Q: What does r2SCAN meta-GGA give for an O atom (bonded to 1 In and 2 Ga; 3.67 Å from the defect) at an O vacancy (charge +2; the missing O was bonded to 1 In, 1 Ga and 2 Zn; nearest metals Zn at 2.1 Å, Zn at 2.3 Å, In at 2.5 Å, Zn at 3.0 Å and Ga at 3.1 Å) in amorphous InGaZnO4 (cooled at 3 K/ps) (remark: not checked against measurements; a learned potential made the glass; includes a lasting rearrangement of the glass; without the cell's charged background, about 0.2 eV higher per unit of positive charge; with the core hole its sign may differ)?
A: The initial-state O 1s binding-energy shift (relative to its element's mean in the defect-free film) is -0.23 eV and the initial-state O 1s binding-energy shift (relative to the same atom without the defect) is -0.45 eV.